Relaxed structures from a DFT study of a regular Ge-Ge bond near the interface of GeO2 on Ge(001)

They can include metastable forms and reference structures, such as a clean host or a free molecule. Learned potentials proposed many of the starting structures, and made any amorphous part.

A reaction's end (ClGe124H7O63), relaxed in HSE06:
195
Lattice="11.3532 0 0 0 11.3532 0 0.4811 -0.3806 28.5721" pbc="T T T"
O 4.985 4.857 0.135
H 4.321 9.283 0.07
O 5.788 0.532 0.611
O 8.576 8.223 0.812
O 3.155 2.815 0.851
H 11.153 5.404 1.012
Ge 7.202 1.341 1.33
Ge 2.017 7.42 1.293
Ge 9.759 9.462 1.327
Ge 1.965 1.637 1.455
Ge 4.27 4.022 1.52
Ge 10.181 4.346 1.537
Ge 3.848 9.152 1.502
Ge 7.448 7.099 1.659
Ge 0.186 8.379 2.665
Ge 3.041 11.162 2.718
Ge 8.596 11.17 2.665
Ge 0.171 2.73 2.763
Ge 5.906 2.773 2.831
Ge 2.93 5.62 2.754
Ge 5.727 8.334 2.861
Ge 8.736 5.579 3.028
Ge 10.065 1.24 4.096
Ge 4.483 1.238 4.157
Ge 1.543 4.176 4.196
Ge 7.179 9.835 4.176
Ge 1.515 9.856 4.155
Ge 7.255 4.146 4.317
Ge 4.388 6.886 4.279
Ge 10.212 7.025 4.269
Ge 3.014 2.702 5.529
Ge 8.701 2.665 5.603
Ge 2.953 8.399 5.581
Ge 8.67 8.431 5.567
Ge 0.104 11.229 5.595
Ge 5.806 5.519 5.71
Ge 0.192 5.558 5.684
Ge 5.843 11.233 5.655
Ge 1.567 1.307 6.963
Ge 10.097 4.112 7.03
Ge 7.269 6.997 7.005
Ge 4.396 9.798 7.014
Ge 10.058 9.815 7.042
Ge 7.275 1.281 7.054
Ge 4.389 4.071 7.061
Ge 1.6 6.975 7.069
Ge 0.177 2.702 8.431
Ge 8.664 5.553 8.409
Ge 5.84 8.392 8.428
Ge 11.489 8.376 8.441
Ge 2.972 11.237 8.392
Ge 5.836 2.681 8.46
Ge 3.001 5.53 8.473
Ge 8.663 11.218 8.483
Ge 7.257 4.141 9.829
Ge 1.582 9.802 9.814
Ge 4.385 1.269 9.85
Ge 10.112 1.286 9.856
Ge 1.573 4.105 9.887
Ge 10.067 6.948 9.861
Ge 4.448 6.957 9.852
Ge 7.234 9.795 9.894
Ge 8.695 2.743 11.227
Ge 3.023 8.404 11.225
Ge 11.525 11.189 11.24
Ge 5.771 -0.15 11.28
Ge 3.004 2.685 11.307
Ge 5.841 5.523 11.268
Ge 11.486 5.526 11.272
Ge 8.66 8.363 11.302
Ge 7.208 1.349 12.571
Ge 1.598 6.976 12.597
Ge 1.581 1.208 12.685
Ge 4.426 4.134 12.717
Ge 10.091 4.106 12.723
Ge 7.225 6.929 12.709
Ge 4.372 9.793 12.749
Ge 10.131 9.787 12.682
Ge 8.629 -0.069 13.912
Ge 11.541 2.627 14.075
Ge 5.851 2.692 14.113
Ge 8.662 5.539 14.126
Ge 2.966 5.586 14.06
Ge 5.782 8.334 14.128
Ge 0.254 8.351 14.085
Ge 2.93 -0.179 14.218
Ge 7.308 9.813 15.321
Ge 10.052 1.209 15.429
Ge 1.616 4.08 15.431
Ge 4.444 1.233 15.53
Ge 10.189 6.914 15.465
Ge 7.262 4.113 15.566
Ge 4.278 7.004 15.598
Ge 1.559 9.707 15.733
Ge 9.19 8.857 16.53
Ge 10.884 10.689 16.733
Ge 5.966 -0.187 16.788
Ge 3.326 3.002 16.842
Ge 11.357 5.238 16.816
Ge 5.634 5.424 16.839
Ge 8.946 2.867 16.853
O 10.109 4.089 17.317
Ge 3.013 8.379 17.303
O 4.503 4.192 17.445
H 6.815 0.877 17.47
H 0.672 5.639 18.104
O 6.373 6.411 18.119
O 8.582 8.517 18.155
O 2.559 2.419 18.324
O 10.747 -0.029 18.404
Ge 4.745 9.791 18.404
O 8.48 2.233 18.471
O 2.236 7.305 18.564
H 8.163 0.587 19.093
O 4.052 -0.221 19.317
O 10.815 7.217 19.367
O 1.199 9.556 19.518
O 6.702 3.999 19.602
O 5.585 8.745 19.563
Ge 6.394 7.21 19.672
Ge 9.338 8.138 19.668
Cl 7.571 10.966 19.723
Ge 1.071 7.832 19.774
Ge 8.216 3.181 19.928
Ge 11.182 10.571 19.91
Ge 2.595 2.974 19.971
O 3.807 4.194 20.229
O 9.616 4.154 20.232
O 1.074 3.756 20.272
O 7.995 7.326 20.412
O 9.98 9.487 20.587
Ge 5.432 4.505 20.72
O 5.548 6.229 20.858
Ge 3.98 0.314 20.963
O 11.672 0.465 20.975
O 2.833 1.618 21.031
O 7.99 2.18 21.331
Ge 11.006 3.898 21.258
O 5.517 0.903 21.511
O 1.332 7.522 21.474
O 3.545 10.301 21.939
Ge 6.5 2.122 22.242
O 5.789 3.718 22.235
O 11.05 5.324 22.211
O 10.772 2.627 22.406
Ge 11.348 1.003 22.594
O 5.715 8.482 22.61
Ge 0.503 6.719 22.803
O 10.144 -0.047 23.234
Ge 4.464 9.569 23.22
O 10.498 7.529 23.605
O 1.361 0.973 23.675
O 3.406 2.89 23.662
O 7.738 6.477 23.696
Ge 6.156 7.239 23.783
O 6.899 1.715 23.87
O 1.771 6.309 23.93
H 3.882 3.63 24.048
O 4.716 6.213 23.99
O 3.28 8.686 24.146
O 5.065 10.882 24.197
Ge 2.104 2.244 24.61
Ge 9.27 6.739 24.603
Ge 3.24 7.003 24.59
O 7.941 10.508 24.592
Ge 6.569 0.221 24.697
Ge 9.569 -0.222 24.875
O 0.931 3.502 24.877
O 10.029 5.256 25.14
O 6.086 8.276 25.195
O 10.43 9.819 25.617
H 9.607 1.062 25.677
O 2.789 1.538 26.049
Ge 11.231 4.312 25.987
O 8.761 7.644 26.023
O 3.114 6.761 26.317
O 6.432 0.698 26.368
Ge 7.129 8.02 26.549
O 1.674 10.229 26.466
O 10.378 3.025 26.82
O 0.479 7.757 26.921
Ge 11.522 9.467 26.901
Ge 2.658 0.158 27.087
O 0.885 5.121 27.174
O 6.433 6.602 27.274
Ge 1.744 6.644 27.425
O 6.915 9.453 27.523
O 4.196 10.766 27.46
Ge 5.933 10.922 27.583
O 8.088 4.307 27.691
Ge 9.345 3.206 28.232
Ge 6.941 5.404 28.442
O 1.792 0.638 28.522
O 10.837 9.905 28.451
O 8.62 1.631 28.558

A reaction's end (ClGe124H7O63), relaxed in HSE06:
195
Lattice="11.3532 0 0 0 11.3532 0 0.4811 -0.3806 28.5721" pbc="T T T"
O 8.158 2.037 0.001
O 4.971 4.898 0.114
H 4.322 9.314 0.055
O 5.809 0.559 0.554
O 3.145 2.842 0.833
O 8.57 8.242 0.782
H 11.15 5.447 1.007
Ge 7.198 1.361 1.323
Ge 2.02 7.444 1.287
Ge 9.756 9.492 1.265
Ge 1.968 1.66 1.457
Ge 4.263 4.051 1.498
Ge 10.182 4.386 1.536
Ge 3.847 9.183 1.486
Ge 7.44 7.128 1.637
Ge 0.179 8.418 2.632
Ge 8.6 11.188 2.641
Ge 0.169 2.761 2.748
Ge 2.929 5.645 2.745
Ge 3.044 11.19 2.716
Ge 5.897 2.799 2.811
Ge 5.722 8.362 2.844
Ge 8.725 5.613 3.013
Ge 4.482 1.267 4.148
Ge 10.063 1.269 4.078
Ge 1.506 9.886 4.14
Ge 1.539 4.204 4.183
Ge 10.203 7.063 4.24
Ge 7.177 9.859 4.156
Ge 7.247 4.175 4.299
Ge 4.386 6.916 4.267
Ge 3.007 2.728 5.513
Ge 8.661 8.453 5.546
Ge 8.695 2.695 5.584
Ge 2.945 8.428 5.565
Ge 0.101 11.263 5.584
Ge 5.843 11.26 5.639
Ge 5.8 5.549 5.698
Ge 0.179 5.593 5.657
Ge 1.57 1.339 6.959
Ge 7.269 1.312 7.035
Ge 4.378 4.099 7.041
Ge 10.09 4.147 7.011
Ge 1.582 7.006 7.046
Ge 7.261 7.026 6.998
Ge 4.388 9.83 7
Ge 10.042 9.841 7.012
Ge 2.977 -0.084 8.396
Ge 0.169 2.737 8.416
Ge 5.825 2.709 8.436
Ge 2.979 5.555 8.441
Ge 8.657 5.581 8.401
Ge 5.828 8.425 8.419
Ge 11.475 8.417 8.413
Ge 8.645 11.233 8.454
Ge 10.108 1.285 9.809
Ge 7.244 4.158 9.81
Ge 4.415 6.984 9.816
Ge 10.052 7.004 9.84
Ge 1.561 9.835 9.797
Ge 4.403 1.302 9.858
Ge 1.564 4.144 9.878
Ge 7.208 9.841 9.893
Ge 11.512 -0.133 11.234
Ge 8.675 2.707 11.167
Ge 5.806 5.55 11.221
Ge 11.479 5.595 11.241
Ge 2.998 8.435 11.197
Ge 5.775 -0.106 11.329
Ge 3 2.711 11.295
Ge 8.645 8.421 11.291
Ge 7.272 1.352 12.648
Ge 10.076 4.097 12.583
Ge 1.58 7.041 12.603
Ge 7.161 6.988 12.639
Ge 1.584 1.227 12.68
Ge 4.428 4.154 12.699
Ge 4.309 9.826 12.744
Ge 10.114 9.84 12.699
Ge 8.568 5.469 13.908
Ge 11.566 2.727 13.985
Ge 2.968 5.632 14.015
Ge 8.71 -0.041 14.068
Ge 5.852 2.713 14.117
Ge 5.739 8.393 14.101
Ge 11.553 8.401 14.106
Ge 2.861 -0.183 14.277
Ge 10.099 6.765 15.194
Ge 1.636 4.128 15.382
Ge 7.248 9.837 15.365
Ge 4.447 1.232 15.523
Ge 10.143 1.439 15.479
Ge 7.222 4.222 15.526
Ge 4.219 7.064 15.563
Ge 1.406 9.753 15.897
H 10.247 9.394 16.294
Ge 8.981 8.496 16.377
Ge 11.336 5.319 16.666
Ge 3.339 3.024 16.773
Ge 8.94 3.079 16.818
Ge 5.578 5.51 16.817
Ge 5.88 -0.21 16.87
Ge 11.15 -0.008 17.214
O 4.511 4.207 17.384
O 10.157 4.216 17.38
Ge 2.922 8.322 17.352
H 6.653 0.758 17.764
H 0.631 6.017 17.827
Cl 9.012 11.04 17.828
O 8.614 8.047 18.035
O 6.145 6.535 18.14
O 2.587 2.4 18.241
O 8.407 2.425 18.365
Ge 4.64 9.738 18.423
O 2.231 7.187 18.613
O 11.544 0.392 18.923
O 3.893 11.088 19.279
O 6.757 4.167 19.609
O 10.779 7.08 19.616
Ge 9.316 8.062 19.617
O 5.646 8.866 19.595
O 1.161 9.369 19.619
Ge 6.338 7.267 19.717
Ge 2.582 2.987 19.877
Ge 8.218 3.235 19.885
Ge 1.076 7.651 19.861
O 1.122 3.923 20.063
O 3.85 4.133 20.17
Ge 11.299 10.505 20.155
O 9.595 4.214 20.307
O 9.783 9.615 20.268
O 7.941 7.377 20.444
Ge 5.436 4.541 20.703
Ge 3.889 0.318 20.91
O 2.699 1.604 20.947
O 5.471 6.27 20.883
Ge 11.087 3.819 21.112
O 7.936 2.091 21.166
O 5.47 0.926 21.302
O 1.42 7.231 21.517
O 10.983 2.204 21.689
O 11.651 10.915 21.784
O 3.524 10.301 21.91
Ge 6.474 2.085 22.119
O 5.81 3.701 22.183
O 11.273 4.927 22.422
O 5.693 8.447 22.579
Ge 11.447 0.958 22.791
Ge 0.53 6.491 22.838
Ge 4.446 9.548 23.174
O 10.461 7.345 23.461
O 1.596 1.066 23.652
O 6.857 1.674 23.746
O 7.703 6.42 23.697
O 3.51 3.036 23.795
Ge 6.137 7.217 23.765
O 10.137 0.838 23.9
O 4.704 6.194 24.011
O 1.741 6.277 24.076
O 3.269 8.667 24.114
O 5.087 10.858 24.124
H 4.016 3.734 24.219
O 8.011 10.529 24.521
Ge 6.596 0.193 24.609
Ge 9.25 6.688 24.568
Ge 3.24 7.001 24.618
Ge 2.202 2.323 24.681
O 0.894 3.457 24.871
Ge 9.52 -0.16 25.184
O 10.009 5.243 25.197
O 6.098 8.288 25.156
O 10.578 9.831 25.467
O 8.786 7.691 25.941
Ge 11.245 4.304 26.001
O 2.825 1.598 26.138
O 6.453 0.69 26.281
H 9.284 0.659 26.427
O 3.163 6.805 26.355
Ge 7.154 8.035 26.501
O 1.73 10.222 26.472
Ge 11.562 9.456 26.843
O 10.402 3.029 26.855
O 0.499 7.747 26.904
Ge 2.69 0.164 27.101
O 0.938 5.11 27.159
O 6.473 6.609 27.222
Ge 1.77 6.645 27.428
O 4.235 10.771 27.425
O 6.956 9.471 27.474
Ge 5.969 10.94 27.526
O 8.079 4.309 27.69
Ge 9.352 3.234 28.243
Ge 6.94 5.426 28.422
O 10.786 9.908 28.351
O 1.812 0.594 28.545
